compound; space group; method; remark; calculated band gap [eV]
SrSb3Se6; P21/m; HSE06; -; 0.00
Sr2Pb2DyCu3O8; P4/mmm, tetragonal; HSE06; 4f levels left out; 2.21
Ba2AlPaO6; Fm-3m, cubic; HSE06; -; 5.13
CsYZnCl6; P312, trigonal; HSE06; -; 5.85
PdPtGe; F-43m; HSE06; -; 0.00
InTiF6; P-1; HSE06; -; 3.07
NaFeP2O6F2; P21/c, monoclinic; HSE06; -; 4.08
SmMoO4F; P21/c, monoclinic; HSE06; 4f levels left out; 5.33
LaRh2GaSi; P4/nmm; HSE06; -; 0.00
TbGa6; P4/nbm, tetragonal; r2SCAN; 4f levels left out; 0.00
BaLaMg2; Pmm2; r2SCAN; -; 0.00
Gd2SBr2; R-3m, rhombohedral; HSE06; -; 0.00
La2MnNi3P4; P-4m2, tetragonal; r2SCAN; -; 0.00
GaBrF; P-1, triclinic; HSE06; -; 4.37
Cs2B6H6; Fm-3m, cubic; r2SCAN; -; 4.57
C15H12BrN3O; P21, monoclinic; HSE06; -; 3.76